Simulation summary

MS0 gives BaLiMg2 (space group P4/mmm) a volume of 33 Å³/atom.